Computed values

1. SnMe(NMe2)3 adsorbed on bare Cu(111), coverage 0.67 per nm², intact: r²SCAN+rVV10 (remark: at best metastable, as a reacted form is lower in r2SCAN+rVV10) shortest Sn-Cu bond length between adsorbate and surface 2.50 angstrom, shortest N-Cu bond length between adsorbate and surface 2.06 angstrom, largest change in Sn-N bond length on adsorption 0.288 angstrom, largest change in Sn-C bond length on adsorption 0.036 angstrom, largest change in C-N bond length on adsorption 0.018 angstrom